Calculations on substitutional lead on the niobium site (PbNb) in trigonal NbS (P-3m1) (1 out of 18) with r2SCAN yield a density of states within about 0.4 eV of the Fermi level of 0.556 states/eV per atom.